Calculated properties

Compound  System  Functional  Remark  Initial-state Zn 1s core-level shift (CLS) from the mean Zn binding energy in the defect-free film [eV]  Initial-state zinc 1s core-electron binding energy minus that of the same atom without the defect [eV]
low-density amorphous InGaZnO₄ (5.24 g/cm³)  Zn atom (bonded to 3 O; 3.35 Å from the defect) at an O vacancy holding one H (charge -1; as H on metal; the missing O was bonded to 1 In, 1 Ga and 1 Zn; nearest metals Zn at 1.5 Å, Ga at 1.9 Å, In at 2.2 Å, Zn at 2.7 Å and In at 3.1 Å)  r²SCAN  not checked against measurements; a learned potential made the glass; metals trap two of the electrons, and in HSE06 such forms are almost never as stable as charge +1; without the cell's charged background, about 0.2 eV higher per unit of positive charge; with the core hole its sign may differ  0.29  -0.04